First-principles data

## RhCp(CO)2 adsorbed on Rh(211) precovered with 7.9 NH per nm², 1.78 nm² cell
rev-vdW-DF2 results
remark: an adsorbate's ring lies on the surface, and has nearly left its metal
net atoms-in-molecules (AIM) charge of the adsorbate: -0.71 e
ΔΦ (after minus before adsorption): 0.39 eV
highest-frequency harmonic mode of the adsorbate: 3142 1/cm